Compound	System	Functional	Remark	0 K thermochemical threshold energy [eV]
electron-attachment-induced CF$_3$ loss from gas-phase CF$_3$CH$_2$OCF$_2$CHF$_2$ giving CHF$_2$CF$_2$OCH$_2$⁻	parent molecule: 1,1,2,2-tetrafluoroethyl 2,2,2-trifluoroethyl ether	PBE0-D3(BJ)//ωB97X-D3(BJ)	not checked against measurements	2.98